Within r2SCAN, InGaZnO₄ (R3m) with [Pb_In] = 7.7×10²⁰ cm⁻³ (6.25% of all In sites) (crystalline, Ga and Zn in distinct layers, ordered neutral dopants, lattice constants fixed at pristine r2SCAN values, SOC neglected) (remark: not checked against measurements; its carriers are neither clearly free nor bound) is found to have a computed center of gravity of the majority-spin in-gap impurity band relative to the valence-band maximum of 1.44 eV, a computed onset of the in-gap majority-spin impurity band (VBM set to zero) of 1.15 eV, a computed E_top − E_VBM of the majority-spin in-gap impurity band of 1.50 eV, an occupied fraction of the impurity-derived majority-spin gap states of 96 %, a proportion of the impurity-induced majority-spin gap states residing on lead of 33 % and an in-gap IB weight on the NN atoms of Pb (majority spin, ↑) of 49 %.

Within DD-PBE0 on HSE06 geometries, C on O's site next to Mg on Al's site in α-Al2O3 in R-3c (charge -1, spin 1, about C1 symmetry, nucleus: Mg with 5 O at 1.93 to 2.17 Å and 1 C at 2.20 Å, part of the defect, 2.2 Å from the atom with the most spin) (remark: the isotropic part lacks core polarization) is found to have an isotropic part of the ²⁵Mg hyperfine tensor of -6.49 MHz and an anisotropic ²⁵Mg hyperfine coupling constant b (A∥ = a + 2b) of -1.32 MHz.

a 3-atom Al cluster on α-cristobalite SiO2(101) with 2.4 OSiMe3 and 2.4 OH per nm² (lowest form found, unreacted with the surface) was studied in PBEsol (remark: the same calculation in r2SCAN+rVV10 missed its lab check; may include a change of the surface itself; an atom lies within the surface; rests on an intact structure that is metastable against reacting with the surface), where its energy per atom above the bulk-metal reference equals 2.20 eV and its cohesive energy per atom of the adsorbed cluster, including its bonding to the surface, vs. free atoms (positive = bound) equals 1.61 eV.

the gas-phase silylation of the tantalum complex Ta((CH₃)₃CN)(N(CH₃)₂)3 by SiH₂Cl₂ (products Ta((CH₃)₃CN)(N(CH₃)₂)2(SiHCl₂) + HN(CH₃)₂) was studied in PBE0-D3(BJ)//ωB97X-D3(BJ) (remark: not checked against measurements), where its enthalpy of activation at 298 K (singlet pathway, from separated reactants) equals 69.8 kJ/mol.

Within r²SCAN ΔSCF on r²SCAN+rVV10 geometries, an O atom (bonded to N, and to Hf of the surface) of intact adsorbed Co(CO)3(NO) on HfO₂(1̄11) (monoclinic, hydroxylated, 2.3 terminal OH nm⁻² + 2.3 bridging OH nm⁻²) (coverage 0.76 × 10¹⁴ cm⁻²) (remark: not checked against measurements; a bond of the surface opens) is found to have an O 1s core-electron binding energy shift (ΔCEBE) relative to O bound to N in an isolated Co(CO)₃(NO) molecule of -2.37 eV, an initial-state term of ΔE_B(O 1s) relative to O attached to N in Co(CO)₃(NO) gas of -1.07 eV and a final-state effect on the O 1s core-electron binding energy shift from O bonded to N in gaseous Co(CO)₃(NO) of -1.30 eV.

Within HSE06 on r²SCAN geometries, an O atom (bonded to 1 In and 2 Ga; 2.55 Å from the defect) at an O vacancy with one H 3.6 Å away (charge -1; as H on metal; the missing O was bonded to 3 In; the metals nearest to the vacant site are Ga at 1.7 Å, In at 1.7 Å, In at 2.3 Å, In at 3.1 Å and In at 3.1 Å) in amorphous In-Ga-Zn-O (In:Ga:Zn = 3:1:1) (remark: such values missed their lab check; a learned potential made the glass; it may ionize in a larger cell; metals trap two of the electrons, and in HSE06 such forms are almost never as stable as charge +1) is found to have a ¹⁷O C_Q of 5.12 MHz.

Within r²SCAN+rVV10, an MFM capacitor at 0 V (ferroelectric: Pca21 Hf₀.₅Zr₀.₅O₂ (001), both electrodes: Si-terminated CoSi₂ (001)) (8 cation planes thick, ordered alloy, fluorite-type CoSi2 strained to fit the film, abrupt single-domain model, polarization counted from cubic fluorite, with 1/2 F added for each outermost cation at its top interface) (remark: not checked against measurements; the electrode is strained by up to 5.1%; an electrode reconstructed; such voltages were far off in lab checks, mostly with the wrong sign) is found to have a built-in potential difference at zero D field (electron SBH, top minus bottom) of -0.01 V.

Vanadium replacing Mo in Mo₂N in I4₁/amd was studied in RPBE on r²SCAN geometries (remark: not checked against measurements; the host's order may not be its lowest; the perfect host can distort, which makes this less sure), where its V impurity formation energy, referenced to bulk V and bulk Mo equals -1.07 eV.

the aqueous cleavage of the Si-N bond of Si(NH2)2(OH)-NH2 (a cluster model of silicon nitride) by HF with H3PO4 (3 further explicit waters, etchant at 1 mol/L, its parts already together, associative path) was studied in r²SCAN-D4/SMD//B3LYP-D4 (remark: this method missed its lab check), where its G(reactant complex) − G(separated reactants) at 25 °C equals -30.2 kJ/mol, its ΔG at 25 °C from the separated reactants to the first transition state (Si–F bond formation with hydrogen transfer) equals -20.7 kJ/mol, its G_rel of the 1st intermediate (adduct, T = 25 °C, referenced to separated reactants) equals -63.3 kJ/mol, its Gibbs free energy of the second intermediate (adduct) relative to the separated reactants at 25 °C equals -52.6 kJ/mol, its G(INT3, adduct) − G(separated reactants) at 25 °C equals -106.7 kJ/mol and its ΔG for forming the fourth intermediate, an adduct, from the isolated reactants at 25 °C equals -87.0 kJ/mol.

Within r2SCAN, a Ga atom (bonded to 4 O; to 5 O without the defect; 3.84 Å from the defect) at an O vacancy (charge +2; the missing O was bonded to 3 Ga; nearest metals Ga at 2.0 Å, Ga at 2.2 Å, Ga at 2.2 Å, Ga at 3.1 Å and Ga at 3.6 Å) in amorphous Ga-Zn-O with Ga:Zn = 5:1 (remark: such values missed their lab check; a learned potential made the glass) is found to have a C_Q (e²qQ/h) of ⁷¹Ga of 33.5 MHz and an electric field gradient asymmetry parameter of 0.52.

Rh replacing Hf (Rh_{Hf}) in ZrHfO₄ in Pc (polar orthorhombic phase, Hf and Zr on alternating (001) planes, +1 charge state, spin S = 1, ≈C1 symmetry) was studied in r²SCAN on HSE06 geometries, where its net spin magnetization summed over all Hf sites equals 0.00 electrons, its net spin magnetization summed over all O sites equals 0.93 electrons, its net spin magnetization summed over all Rh sites equals 1.05 electrons and its net spin magnetization summed over all Zr sites equals 0.01 electrons.

polar orthorhombic (Pca21) HfO2 with Ca on 6.25% of the cation sites and compensating vacancies on 3.12% of the O sites ((111) film at +2% biaxial strain, one quasi-random Hf30Ca2O62 cell, uniform polarization reversal through the tetragonal structure) was studied in r2SCAN (remark: not checked against measurements; the tetragonal structure is distorted), where its polarization reversal barrier equals 37.5 meV per formula unit, its energy of the switched state relative to the initial state, with the dopant sites unchanged equals 31.9 meV per formula unit and its half the switched polarization along c equals 36.8 μC/cm².

Within binary-encounter-Bethe (BEB) theory on G0W0 levels//ωB97X-D3(BJ), gaseous Ga(SH) (name: (sulfanyl)gallium) (remark: not checked against measurements) is found to have a total electron-impact ionization cross section Q_ion(10 eV) of 0.335 Å², a total electron-impact ionization cross section Q_ion(12 eV) of 1.18 Å², a total electron-impact ionization cross section Q_ion(15 eV) of 2.54 Å², a total electron-impact ionization cross section Q_ion(20 eV) of 4.51 Å², a total electron-impact ionization cross section Q_ion(30 eV) of 6.71 Å² and a total electron-impact ionization cross section Q_ion(50 eV) of 8.07 Å².

Substitutional Cd (Cd_{C}) in cubic diamond (C) (charge -1, spin 1/2, about C3v symmetry, nucleus: C with 3 C at 1.49 Å and 1 Cd at 1.94 Å, with the most spin) was studied in HSE06, where its A(¹³C) principal value (smallest in magnitude) equals 15.7 MHz, its ¹³C hyperfine tensor eigenvalue with the second-largest absolute value equals 15.7 MHz, its largest-magnitude principal value of the ¹³C hyperfine tensor equals 184 MHz and its core-polarization correction to the ¹³C Fermi-contact hyperfine coupling equals -67.9 MHz.

Within harmonic transition-state theory on RPBE//rev-vdW-DF2, the reaction RuCl₄* + H* → RuCl₃* + HCl* on Al-terminated RuAl(100) precovered with 16.7 H per nm² (cell cross-section 1.07 nm^2) (remark: the layer rearranges into a higher form than its reference, and a lower one may exist; it may split as it lands; the barrier may be too high, as the path starts above the reactants' lowest state; only an estimate, as no saddle converged; may be too fast, as any rise to the separated fragments isn't counted; further bonds break past the saddle) is found to have a log10 of the forward rate constant in s⁻¹ at 200 °C, per site at unit coverages of -29.9, a log10 of the forward rate constant in s⁻¹ at 300 °C, per site at unit coverages of -22.4 and a log10 of the forward rate constant in s⁻¹ at 400 °C, per site at unit coverages of -17.1.

Sn on Si's site next to interstitial Co in diamond cubic Si in Fd-3m (charge +1, spin 1, about C2v symmetry, nucleus: Si with 4 Si at 2.35 to 2.39 Å and 1 Co at 2.40 Å, 2.4 Å from the atom with the most spin, mean of 2 alike) was studied in HSE06 (remark: the isotropic part lacks core polarization), where its A_iso(²⁹Si) equals -5.76 MHz and its anisotropic ²⁹Si hyperfine constant b (A∥ = a + 2b) equals 1.14 MHz.

Within r²SCAN+rVV10, an isolated Ta adatom on Cu(110) under 1.5% biaxial compressive strain (remark: this method missed its lab check on metal adatoms; the adatom is metastable, as it's lower once it enters or rearranges the surface; the adatom is partly embedded, or the surface buckles under it) is found to have an adatom binding energy relative to the free atom (negative = bound) of -5.379 eV.

Ba on Al's site in Ga3AlP4 in P-43m (an ordered alloy) was studied in HSE06 (remark: this charge state isn't settled), where its r_min(Ba–P), charge state q = +2 equals 2.93 Å and its Δr(Ba) from the lattice site, q = +2 equals 0.99 Å.

The reaction Al-O + HBr → Al-Br + H-O of one molecule with one Al-O bond in Al₃O₃N in the amorphous state (at one 1.76 Å bond picked as typical, with the attacked Al bonded to 2 O and 2 N, and the leaving O to 3 Al at angles of 93° and 137° to the bond, before the molecule comes) was studied in r²SCAN+rVV10 (remark: a learned potential made the glass), where its Bader charge on the attacked Al atom equals 2.43 e and its QTAIM charge of the leaving O atom equals -1.68 e.

TiO₂ (anatase, 16 f.u.) with Ti partially replaced by 1 Lu and 1 Ta (configuration: lowest-energy found, stress: none, space group: Pm) was studied in r²SCAN+rVV10 (remark: not checked against measurements), where its smallest unit-cell parameter equals 3.797 Å, its second-longest unit-cell edge equals 3.807 Å, its longest cell parameter equals 9.671 Å, its cell volume per formula unit equals 34.94 Å^3 and its largest atomic shift from an ideal position equals 0.22 Å.

Within PBEsol + non-self-consistent spin-orbit coupling on rescaled r²SCAN geometries, an isolated 1.13 nm thick (112̄0) slab of MoP in P6̄m2 (7 layers of atoms, upper face decorated with ordered oxygen adatoms (5.6 nm⁻²), J ∥ [0001], T = 300 K) (remark: not checked against measurements; functionals differ widely on its moments; run without spin, though it may be magnetic) is found to have a G_ball/W of 6.33 G₀/nm, a conductance per unit cross-section in the ballistic limit of 0.436 ×10¹⁵ S/m², a ballistic conductance per unit area normalised by its bulk value of 0.576, an electrical conductivity normalized to the bulk value for the same constant relaxation time of 0.300 and a ballistic conductance ratio G/G_clean (same crystallographic direction) of 1.01.

A C atom (in C2H5Zn; bonded to 3 H and C) of the adsorbed product of the step ZnEt2 → ZnEt* + Et* on adsorbate-free Ag(111) (coverage 0.87 × 10¹⁴ cm⁻²) was studied in PBEsol ΔSCF on r²SCAN+rVV10 geometries (remark: its lab check passed, but had no case like this; the product may have lower forms; a charge-transfer final state, so the main line may lie higher), where its C 1s BE (vs. E_F, one-point calibration to experiment) equals 284.44 eV.

An O atom (bonded to 3 Ga; 2.72 Å from the defect) at an O vacancy (charge +2; the missing O was bonded to 2 Ga; nearest metals Ga at 2.5 Å, Ga at 2.9 Å, Ga at 3.2 Å, Ga at 3.4 Å and Ga at 3.6 Å) in Ga₂O₃ in the amorphous state was studied in LAK on r²SCAN geometries (remark: such values missed their lab check; a learned potential made the glass; includes a lasting rearrangement of the glass), where its ¹⁷O C_Q equals 6.56 MHz.

the gas-phase conversion of ScCl₃ to Sc(CH₃S)Cl₂ via protonolysis by CH₃SH with release of HCl was studied in ωB97X-D3(BJ), where its entropy change of the reaction at 298 K and 1 bar equals -3.6 J/(mol K) and its zero-point energy difference (products minus reactants) equals -4.5 kJ/mol.

Within optB86b-vdW, a 5-layer stack of H-MoTe2 in AbA BcB CaC BcB AbA stacking (stacking listed bottom to top, anions in uppercase) (remark: not checked against measurements) is found to have a valence-band maximum (VBM) vs. vacuum above the slab of -4.879 eV and a conduction band minimum relative to the top vacuum level of -4.048 eV.

Ta₃B₄ in Immm was studied in LAK (remark: not checked against measurements), where its total Fermi surface area, summed over both spins equals 28.4 Å⁻², its Fermi velocity averaged over the Fermi surface equals 8.20 ×10⁵ m/s and its electronic density of states at the Fermi energy, N(E_F) equals 0.238 states/(eV atom).

Pca2₁ ZrO₂ with 12.5% Sc on cation sites, compensated by vacancies on 3.12% of O sites ((111) layer strained biaxially by 0%, random alloy modelled by a single Zr₂₈Sc₄O₆₂ SQS, no domain walls, long axis as 1 and polarization direction as 3, fluorite taken as the nonpolar reference) was studied in PBEsol (remark: not checked against measurements; functionals disagree widely), where its 33 component of the piezoelectric stress tensor e equals -0.24 C/m2.

Within RPBE, Al₂Pt in Fm3̄m (fluorite type, p = 4 GPa (hydrostatic)) is found to have an a-axis lattice constant of 5.917 Å. In experiments on Al2Pt (cubic, Fm-3m) at ambient pressure, a = 5.922 Å.

Within harmonic transition-state theory on optB88-vdW//rev-vdW-DF2, the reaction Ru(C2H5)Cp(CO)* → Ru(C2H5)(CO)* + (Cp)* on Ru(10-15) (remark: the same calculation in rev-vdW-DF2 missed its lab check on barriers; an adsorbate's ring lies on the surface, and has nearly left its metal; the barrier may be too low, as DFT didn't follow the whole path; the barrier may be far too high, as the path may not begin at the reactant's lowest pose) is found to have a log10 of the forward rate coefficient in s⁻¹ at 200 °C of 8.4, a log10 of the forward rate coefficient in s⁻¹ at 300 °C of 9.2 and a log10 of the forward rate coefficient in s⁻¹ at 400 °C of 9.7.

interstitial oxygen in amorphous indium gallium oxide (In:Ga = 3:1) (site hosting a peroxo group at defect charge 0, one O neighboring Ga at 2.04 Å and In at 2.14 Å, its partner three In at 2.16, 2.32 and 2.40 Å, Fermi level at the bottom of the conduction band, with respect to 1/2 O₂) was studied in r2SCAN (remark: a learned potential made the glass; not checked against measurements, and a related check on crystals missed; a single hole may be bound too weakly; one site in one model; includes a lasting rearrangement of the glass), where its formation energy at charge -1 equals 0.66 eV.

TiO₂ (anatase, 16 f.u.) with Ti partially replaced by 1 In and 1 P (lowest-energy configuration found, zero stress, space group Pm, axes of the ideal anatase cell with a ≤ b) was studied in PBEsol (remark: the same calculation in r2SCAN+rVV10 missed its lab check; the cell is polar, so this may be a frozen ferroelectric's response), where its soft-mode frequency (E ∥ a) equals 53 cm^-1, its soft-mode frequency (E ∥ b) equals 135 cm^-1, its soft-mode wavenumber along c equals 297 cm^-1, its relative weight of the soft mode in the phonon part of the permittivity (E ∥ a) equals 0.42, its soft-mode fraction of the ionic dielectric tensor component ε_ion,bb equals 0.11 and its soft-mode fraction of the ionic dielectric constant along c equals 0.13.

Within PBEsol ΔSCF on r²SCAN+rVV10 geometries, an N atom (in C9H24N3Ti; bonded to 2 C and Ti; one of 3 alike) of the adsorbed product of the step O-H* + Ti(NEtMe)4 → O-Ti(NEtMe)3* + HNEtMe on OH-terminated anatase TiO₂(001) (4.7 terminal OH nm⁻²) (coverage 0.78 × 10¹⁴ cm⁻²) (remark: not checked against measurements; the real surface's full reconstruction is left out; the product may have lower forms) is found to have a core-level N 1s binding-energy shift (relative to N bonded to 2 C and Ti in gaseous Ti(NEtMe)4) of 0.19 eV.